Simulation summary

We ran DD-PBE0 on HSE06 geometries on Mg incorporated on the Al sublattice adjacent to a missing O atom in θ-Al₂O₃ (space group C2/m) (charge 0, spin 1/2, on the O site with 3 Al at a mean 1.83 Å and the Al site with 6 O at a mean 1.93 Å, about C1 symmetry, nucleus: O with 3 Al at 1.80 to 1.95 Å and 1 Mg at 2.10 Å, 4.24 Å from the atom with the most spin) (remark: this charge is never the stable one) and found that its ¹⁷O isotropic hyperfine coupling constant is -15.1 MHz, its anisotropic part b of the ¹⁷O hyperfine interaction (A∥ = a_iso + 2b) is -2.43 MHz, its ¹⁷O quadrupole coupling constant is -2.18 MHz and its Voronoi spin population of the atom is 0.017 electrons.
We ran r²SCAN on HSE06 geometries on Sc incorporated on the Hf sublattice adjacent to Si incorporated on the Hf sublattice in o-HfO₂ (space group Pca2₁) (charge -2, spin 1/2, about C1 symmetry, nucleus: O with 3 Hf at 2.08 to 2.14 Å, 2.65 Å from the atom with the most spin) (remark: the electron may be partly the host's own; in a test radical the isotropic part was over 25% off the all-electron value) and found that its ¹⁷O isotropic hyperfine coupling constant is -48.8 MHz and its anisotropic part b of the ¹⁷O hyperfine interaction (A∥ = a_iso + 2b) is -4.57 MHz.
When La incorporated on the Zr sublattice adjacent to Si incorporated on the Zr sublattice in baddeleyite (O₂Zr) (charge 0, spin 1/2, about C1 symmetry, nucleus: O with 3 Zr at 2.03 to 2.14 Å, 2.66 Å from the atom with the most spin) is calculated with PBEsol on HSE06 geometries (remark: a lower, rearranged state exists), the ¹⁷O isotropic hyperfine coupling constant is -6.58 MHz, the anisotropic part b of the ¹⁷O hyperfine interaction (A∥ = a_iso + 2b) is -9.79 MHz, the ¹⁷O quadrupole coupling constant is 0.01 MHz and the Voronoi spin population of the atom is 0.063 electrons.